r2SCAN meta-GGA predicts that Fe2Ir [Cmcm] has a net spin moment of 2.34 Bohr magnetons per atom. r2SCAN meta-GGA gives LaAgCdP2 [P3m1] a net spin moment of 0.00 Bohr magnetons per atom.